GeSc4Te3 in Cmmm by DFT (r2SCAN) => upper limit of the phonon spectrum 236 cm^-1, phonon band center 149 cm^-1, Debye temperature θ_D from the average phonon frequency 285 K, maximum phonon gap 0 cm^-1, zero-point vibrational energy 27.6 meV atom⁻¹, constant-volume specific heat capacity at 298 K 0.299 J/g·K